Formula; Case; Theory; Remark; eQV_zz/h for ⁹⁵Mo [MHz]
monoclinic hafnium oxide; Mo at the Hf position, charge -3, spin 1/2, about C1 symmetry, nucleus: Mo with 5 O at 2.04 to 2.27 Å and 1 Hf at 2.74 Å, part of the defect and with the most spin; PBEsol on HSE06 geometries; "not checked against measurements; this charge is never the stable one"; -4.04